- O-vacancy defect in amorphous InGaZnO₄, mean across samples: HSE06 (relaxed in HSE06) + transition-state theory with r2SCAN prefactors (remark: a learned potential made the glass; not checked against measurements) log10 of the defect diffusion coefficient in cm²/s for charge state +2 at 100 °C -19.9, log10 of the defect diffusion coefficient in cm²/s for charge state +2 at 200 °C -15.9, log10 of the defect diffusion coefficient in cm²/s for charge state +2 at 300 °C -13.4, log10 of the defect diffusion coefficient in cm²/s for charge state +2 at 400 °C -11.6
- LuIrSn (P-62m), r2SCAN structure: LAK + Boltzmann transport with a constant relaxation time (remark: the same calculation in r2SCAN missed its lab check on Hall coefficients for a constant mean free path; a component's sign depends on the scattering that is assumed; so anisotropic that a polycrystal's value can lie far from the mean) ordinary Hall effect (OHE) coefficient in a weak a-axis magnetic field at 295 K (negative for electrons) 0.647 ×10⁻¹⁰ m³/C, ordinary weak-field Hall coefficient at 295 K with the field along the c axis (negative for electron-like carriers) 16.2 ×10⁻¹⁰ m³/C, ordinary Hall coefficient R0 in the weak-field limit at 295 K, averaged over directions (negative for electron-like carriers) 5.82 ×10⁻¹⁰ m³/C
- Sc-doped monoclinic ZrO₂ (P21/c) with Sc on 6.25% of cation sites and charge-compensating vacancies on 1.56% of O sites, in-plane lattice fixed to the polar phase's (111) plane at +2% biaxial strain, most stable orientation of this phase, one Zr₃₀Sc₂O₆₃ special quasirandom structure: r2SCAN (remark: not checked against measurements) theoretical VBM–CBM gap (counting any defect levels) 3.96 eV
- bare TiN(100) surface, surface Ti atom (bonded to 5 N, and to F of the adsorbate; level with the adsorbate-free surface's top heavy atom; one of 4 alike) beside the adsorbed product of the step MoF6 → MoF5* + F*, surface coverage 0.86 nm⁻²: r2SCAN on r2SCAN+rVV10 geometries (remark: the program warned about the relaxation's electronic state; may be in another magnetic state; the product may have lower forms) Bader charge on Ti in the ground state 1.92 e, on-site spin magnetic moment μs of Ti (ground state, no core hole) 0.00 μ_B
- lithium- and vanadium-codoped wurtzite AlN, with 4.17% and 4.17% of cation sites occupied, respectively, fully relaxed, single Al₄₄Li₂V₂N₄₈ SQS: r2SCAN (remark: not checked against measurements) cell parameter a 3.118 Å, c-axis lattice constant 4.976 Å
- molybdenum carbide (MoC) (P6̄m2, No. 187), Ru solute, chemical potentials bounded by the elemental phases or spontaneous vacancy formation, competing compounds not considered: PBEsol on r2SCAN geometries (remark: the same calculation in r2SCAN missed its lab check) equilibrium Ea for Mo-vacancy-assisted diffusion from the ground-state site, Mo-rich 9.50 eV, activation energy for Mo-vacancy-mediated diffusion at equilibrium under C-rich conditions, referenced to the most stable site 9.05 eV
- the gas-phase dissociative electron attachment e⁻ + HNO → NO + H⁻: B2GP-PLYP-D3(BJ)//ωB97X-D3(BJ) (remark: not checked against measurements) thermochemical reaction threshold ΔE(0 K) 1.33 eV
- hydrogen-terminated silicon (110) with one Si-H bond per top-layer atom, etch step (*Si)(*SiH)2SiCl + HCl(g) → (*Si)(*SiH)SiCl2 + *SiH2 (HCl breaking the Si-Si chain bond), cell area 1.25 nm²: HSE06-D3(BJ)//r2SCAN+rVV10 with a ωB97M-V cluster correction (remark: not checked against measurements) E_ads = E(surface + reactant) − E(surface) − E(reactant) -0.19 eV, energy change on forming the product from the separated reactants 0.76 eV